Q: What does r2SCAN with semicore states give for an In atom (bonded to 5 O at 2.09 to 2.31 Å) in amorphous InGaZnO<sub>4</sub> (a-InGaZnO<sub>4</sub>) (defect-free, quenched sample 8) (remark: such values missed their lab check, which had only other elements; a learned potential made the glass)?
A: The quadrupole coupling C_Q of ¹¹⁵In is 486 MHz.